Simulation summary

## NpSe2 (space group P4/nmm)
HSE06 results
density of states within about 0.2 eV of the Fermi level: 0.178 states/eV per atom
spin polarisation near the Fermi level: 25.95 %
largest spin moment on one atom: 3.699 μB

## ScCuPb (space group P6̄2m, #189), +1.6% biaxial strain in the (10-10) plane
WC results
density of states within about 0.2 eV of the Fermi level: 0.228 states/eV per atom

## Ba2PtNiS6 (space group Fm-3m)
WC results
density of states within about 0.2 eV of the Fermi level: 1.154 states/eV per atom

## TaNb₃Mo₃Al (space group R3, #146)
HSE12s results
density of states within about 0.2 eV of the Fermi level: 0.507 states/eV per atom

## Zr₂FeGaC (space group P4/mmm, #123)
optB86b-vdW results
remark: not the ground state
density of states within about 0.2 eV of the Fermi level: 0.627 states/eV per atom
spin polarisation near the Fermi level: 5.91 %
largest spin moment on one atom: 1.797 μB

## Au2Cu3NiGa2 (space group Amm2), on the lattice of Au2Cu3NiSn2
HSE06 results
density of states within about 0.2 eV of the Fermi level: 0.323 states/eV per atom

## W3Si2 (space group P4/mbm), +2% biaxial strain in the (001) plane
optB86b-vdW results
density of states within about 0.2 eV of the Fermi level: 0.539 states/eV per atom

## Ge₄SiC₅ (space group Cm, #8), +1.5% uniaxial strain along [010]
PBEsol results
remark: doubtful
density of states within about 0.2 eV of the Fermi level: 0.124 states/eV per atom